Simulation summary

At the r2SCAN level, Cs2CaCdBi2 (P-4m2) shows a lowest optical phonon at the zone centre (negative if imaginary) of 43.20 cm⁻¹, a mean lattice thermal conductivity at 300 K of 1.040 W/(m K), a lattice thermal conductivity across the c axis at 300 K of 1.292 W/(m K), a lattice thermal conductivity along the c axis at 300 K of 0.538 W/(m K) and a mean lattice thermal conductivity at 300 K with a single isotope of each element of 1.046 W/(m K).
According to r2SCAN+D3(BJ), Sn2ZrSe4Te2 (P3m1) has a lowest optical phonon at the zone centre (negative if imaginary) of 16.44 cm⁻¹.
According to r2SCAN, MnScAsO (P4/nmm) (-0.5% (001) biaxial strain) has a lowest optical phonon at the zone centre (negative if imaginary) of 44.20 cm⁻¹.
At the PBE0 level, NaLiAu2F8 (C2/m) (+2.4% biaxial strain in the (001) plane) shows a lowest optical phonon at the zone centre (negative if imaginary) of -106.8 cm⁻¹.
At the SevenNet-l3i5 (machine-learned potential) level, WMoIrNi (Pmmm) shows a lowest optical phonon at the zone centre (negative if imaginary) of 87.70 cm⁻¹.
At the PBEsol level, ZnIrSr2C (P4/mmm) shows a lowest optical phonon at the zone centre (negative if imaginary) of 13.92 cm⁻¹.
According to HSE06, Al3GaN2P2 (Cmm2) has a lowest optical phonon at the zone centre (negative if imaginary) of 150.8 cm⁻¹.
At the r2SCAN level, PbCa2Sb2 (Immm) shows a lowest optical phonon at the zone centre (negative if imaginary) of 60.34 cm⁻¹.